Simulation summary

| compound | space group | method | result |
|---|---|---|---|
| MgNi2SbO6 | R3 | r2SCAN+U | saturation magnetization 0.34 T; spin polarization of the density of states at the Fermi level 100 % |
| La3Cu2In | P4/mmm | r2SCAN | saturation magnetization 0.037 T; spin polarization of the density of states at the Fermi level 17 % |
| Ba4SrAg | P2_1/m | r2SCAN | saturation magnetization 0.030 T; spin polarization of the density of states at the Fermi level 14 % |
| LiAmW2O8 | P2/c | r2SCAN | saturation magnetization 0.45 T |
| CaAg2NpS4 | I-4m2 | r2SCAN | saturation magnetization 0.20 T |
| Nb2FeB2 | Cmmm | r2SCAN | saturation magnetization 0.43 T; spin polarization of the density of states at the Fermi level -6 % |
| VNiRh2 | R-3m | r2SCAN | saturation magnetization 0.11 T; spin polarization of the density of states at the Fermi level -11 % |
| NbNi3Se4 | P-43m | r2SCAN | saturation magnetization 0.21 T; spin polarization of the density of states at the Fermi level -98 % |